Computed values

4H-SiC (P63mc) with In on 0.781% of the C sites (3.8×10²⁰ cm⁻³) (periodic array of neutral dopants, site beside 4 Si (hexagonal), at the undoped r2SCAN lattice, site symmetry 3m, no spin-orbit coupling) was studied in r2SCAN (remark: not checked against measurements; another form is close in energy, and other methods may prefer it), where its theoretical mean energy of the second-lowest minority-spin in-gap impurity band relative to the VBM equals 1.62 eV, its theoretical onset of the second-lowest minority-spin impurity band within the bandgap above E_VBM equals 1.43 eV, its theoretical E_max of the second-lowest minority-spin gap-state band above the VB edge equals 1.85 eV, its filling of the second-lowest minority-spin impurity band in the gap equals 50 %, its percentage of the second-lowest minority-spin in-gap impurity band on In equals 32 % and its weight of the second-lowest minority-spin in-gap impurity band on the atoms neighboring In equals 26 %. hexagonal GaN (P63mc) with Sn substituting for 6.25% of the N atoms (2.7×10²¹ cm⁻³) (periodically doped with neutral impurities, r2SCAN cell parameters from before doping, excluding SOC) was studied in LAK on r²SCAN geometries (remark: not checked against measurements), where its theoretical mean energy of the second-lowest minority-spin in-gap impurity band relative to the VBM equals 1.89 eV, its theoretical onset of the second-lowest minority-spin impurity band within the bandgap above E_VBM equals 1.53 eV, its theoretical E_max of the second-lowest minority-spin gap-state band above the VB edge equals 3.36 eV, its filling of the second-lowest minority-spin impurity band in the gap equals 82 %, its percentage of the second-lowest minority-spin in-gap impurity band on Sn equals 35 % and its weight of the second-lowest minority-spin in-gap impurity band on the atoms neighboring Sn equals 25 %.